{"formula": "Si-H bond cleavage in Si(GeH3)2F-H (SiGe cluster model) by aqueous OH⁻", "case": "3 further explicit waters, etchant at 1 mol/L, associative path", "xc": "LC-ωPBE-D3(BJ)/SMD//B3LYP-D4", "remark": "this method missed its lab check", "free energy of the pre-reaction complex with respect to the isolated reactants at 25 °C [kJ mol⁻¹]": 41.6, "ΔGIM relative to the sum of the isolated reactants (adduct intermediate, T = 25 °C) [kJ mol⁻¹]": -15.6, "relative Gibbs free energy of transition state 2 at 25 °C (Si–H bond cleavage plus 2 H transfers, separated reactants = 0) [kJ mol⁻¹]": 40.8, "Gibbs free energy change from the separated reactants to the product complex at 25 °C [kJ mol⁻¹]": -87.5}
{"formula": "a free-standing (110) film of 4 cation layers cut from non-polar orthorhombic (Pbcn) HfO2", "case": "indexed on a 4.9 × 5.7 × 5.2 Å cell, with 2 H2O taken up on each face per 39 Å² cell", "xc": "r2SCAN+rVV10", "remark": "not checked against measurements", "surface stress σs parallel to the 5.20 Å side of the cell (+ tensile, − compressive) [N/m]": -0.37, "surface stress in the in-plane direction orthogonal to the 5.20 Å edge of the surface cell (positive values tensile) [N/m]": 0.34, "surface shear stress magnitude along the 5.20 Å cell vector [N/m]": 0.02}
{"formula": "the gas-phase oxidative addition PtCl2(CO) + HCl → PtHCl3(CO)", "xc": "transition-state theory with Eckart tunneling on PBE0-D3(BJ)//ωB97X-D3(BJ)", "remark": "the same calculation in ωB97M-V missed its lab check on rates; may be far slower at low pressure", "log₁₀ of the second-order rate constant (cm³ molecule⁻¹ s⁻¹) in the infinite-pressure limit at 100 °C": -14.6, "log₁₀ of the second-order rate constant (cm³ molecule⁻¹ s⁻¹) in the infinite-pressure limit at 200 °C": -14.3, "log₁₀ of the second-order rate constant (cm³ molecule⁻¹ s⁻¹) in the infinite-pressure limit at 300 °C": -14.1, "log₁₀ of the second-order rate constant (cm³ molecule⁻¹ s⁻¹) in the infinite-pressure limit at 400 °C": -13.9}
{"formula": "1.56 at.% P-substituted Ge (Fd-3m, impurity density 6.8×10²⁰ cm⁻³)", "case": "periodic array of neutral dopants, at the undoped r2SCAN lattice, no spin-orbit coupling, conduction band edge taken at L", "xc": "r2SCAN", "remark": "the same calculation in HSE06 missed its lab check; the sampled k-points may miss some valleys", "absorption-edge blueshift for the pristine host with as many added electrons and a uniform compensating background [eV]": 0.498, "Drude effective mass of the pure host with as many conduction electrons on a homogeneous positive background [m0]": 0.167, "unscreened Drude plasma energy with the dopants replaced by jellium at the same free-electron density [eV]": 2.38}
{"formula": "RuO3 + F⁺ + 2e⁻ channel in the electron ionization of gas-phase RuO3F", "xc": "r2SCAN-D4//ωB97X-D3(BJ)", "remark": "not checked against measurements", "0 K thermochemical limit for the reaction [eV]": 21.04}
{"formula": "aluminum nitride AlN", "case": "native N interstitial, charge -1", "xc": "r2SCAN", "Bader charge on a single N atom at 0.0 Å from the defect centre [e]": -1.64, "Bader charge on a single N atom at 1.5 Å from the defect centre [e]": -1.61, "Bader charge on a single Al atom at 1.7 Å from the defect centre [e]": 2.38, "Al Bader charge averaged over 3 atoms located 2.0 Å from the center of the defect [e]": 2.42, "Bader charge on a single N atom at 2.4 Å from the defect centre [e]": -2.37, "N Bader charge averaged over 2 atoms located 2.7 Å from the center of the defect [e]": -2.39}
{"formula": "GaAs (F-43m) with Cd on 3.7% of the Ga sites (8.1×10²⁰ cm⁻³)", "case": "periodic array of neutral dopants, at the undoped r2SCAN lattice, no spin-orbit coupling", "xc": "r2SCAN", "remark": "not checked against measurements", "shift of the valence band maximum on doping, referenced to the host atomic cores [eV]": 0.149, "unfolded spectral weight of the valence band maximum [%]": 88, "Cd contribution to the valence band maximum [%]": 4.6, "ΔEC on doping (host-core aligned) [eV]": 0.054, "unfolded spectral weight of the conduction band minimum [%]": 95, "percentage contribution of cadmium to the conduction band minimum (CBM) [%]": 0.2}
{"formula": "single Al-for-Si substitution in the top atomic layer of the Si-terminated (112) facet of tetragonal-phase WSi2", "xc": "r2SCAN+rVV10 on rescaled rev-vdW-DF2 geometries", "remark": "the same calculation in rev-vdW-DF2 missed its lab check on pure metals", "substitutional energy of Al at the Si site (μ_Al and μ_Si from the pure solids) [eV]": -0.36, "energy of segregation from the corresponding site 4.4 Å deep to this site (negative if favorable) [eV]": -0.47}
{"formula": "gaseous Te(SiMe3)⁺", "case": "triplet, cation of: (trimethylsilyl)tellurium", "xc": "ωB97X-D3(BJ)", "Te–Si interatomic distance [angstrom]": 2.609}
{"formula": "one Na atom on free-standing monolayer 1H-WS2 with one W vacancy", "case": "where it lands", "xc": "r2SCAN+rVV10", "Na Bader charge [e]": 0.90, "m_Hirshfeld(Na) [Bohr magnetons]": 0.00, "total magnetization [Bohr magnetons]": 1, "distance of closest approach between Na and S atoms [angstrom]": 2.69}
{"formula": "slab of Ge(111) whose top-layer atoms are each capped with one H", "case": "etch step (*Ge)GeH3 + H(g) → *Ge• + GeH4(g) (H• breaking the last Ge-Ge back bond; once the site has reacted with 2 H2), 1.25 nm² cell", "xc": "HSE06-D3(BJ)//r2SCAN+rVV10", "remark": "its k-points omit Γ, so the gap may be too wide; may include the relief of strain in an etched pit", "computed E_LUMO − E_HOMO of the reacted thin slab (surface states counted, any gas product removed) [eV]": 0.63, "vacuum-referenced energy of the slab's highest occupied state after reaction and desorption of any volatile product [eV]": -4.72, "lowest unoccupied orbital energy ε_LUMO of the slab relative to E_vac (post-step, any volatile product removed) [eV]": -4.08}
{"formula": "clean Ru(0001) surface", "case": "HfCl4 adsorbed on a full inhibitor layer of 2,2,6,6-tetramethyl-3,5-heptanedione (enol) (bound by Hthd → C11H19O2* + ½ H2; 1.9 per nm²), less one molecule per cell,, 1.57 nm² cell, gas at 10 Pa", "xc": "transition-state theory on r2SCAN+rVV10", "remark": "not checked against measurements; with estimated vibrations", "log10 of the equilibrium fractional coverage by the intact molecule at 250 °C, ignoring reactions": 0.0}
{"formula": "surface reaction CH3CO* + O* ⟶ CH2CO* + OH* on the Ir(111) slab", "xc": "rev-vdW-DF2", "remark": "the barrier may be too low, as DFT didn't follow the whole path", "transition-state C–H bond length for the bond being broken [angstrom]": 1.64, "H···O distance in the TS geometry (bond making) [angstrom]": 1.09, "imaginary frequency of the transition state (magnitude, rigid slab) [cm-1]": 160, "net adsorbate charge at the transition state from Bader analysis [e]": -0.93, "zero-point vibrational energy correction to the forward reaction barrier [eV]": -0.11}
{"formula": "unsupported 8-cation-layer (011) slab cleaved from ferroelectric o-Hf0.5Zr0.5O2 (Pca21)", "case": "polar axis c, Hf and Zr in alternate planes, at -3% biaxial strain, with 1 × (OH⁻ added on the positive face and H⁺ added on the negative face) per 35 Å² cell", "xc": "r2SCAN+rVV10", "remark": "not checked against measurements", "cation layer 1 effective coordination number (layers numbered from the +P face)": 5.6, "cation layer 2 effective coordination number (layers numbered from the +P face)": 6.4, "cation layer 3 effective coordination number (layers numbered from the +P face)": 6.8, "cation layer 4 effective coordination number (layers numbered from the +P face)": 6.7, "cation layer 5 effective coordination number (layers numbered from the +P face)": 6.7, "cation layer 6 effective coordination number (layers numbered from the +P face)": 6.5}
{"formula": "a-InGaZnO4 obtained at a quenching rate of 270 K ps⁻¹", "case": "Zn atom (bonded to 3 O; to 4 O without the defect; 1.74 Å from the defect) at an O vacancy (charge 0; the missing O was bonded to 2 In and 1 Zn; nearest metals Zn at 1.7 Å, In at 1.8 Å, In at 2.3 Å, Ga at 3.2 Å and Ga at 3.2 Å)", "xc": "LAK on r2SCAN geometries", "remark": "such values missed their lab check; a learned potential made the glass", "⁶⁷Zn NQCC (C_Q) [MHz]": 12.6}
{"formula": "individual Nb atom on a free-standing 1H-MoS2 membrane with a defect cut from its upper face by removing one Mo and three S atoms bonded to it", "case": "at its deepest site", "xc": "r2SCAN+rVV10", "height relative to the layer mid-plane (negative below) [angstrom]": -0.16, "Nb Bader charge [e]": 1.29, "m_Hirshfeld(Nb) [Bohr magnetons]": 0.01, "total magnetization [Bohr magnetons]": 1, "distance of closest approach between Nb and S atoms [angstrom]": 2.36, "distance of closest approach between Nb and Mo atoms [angstrom]": 3.01}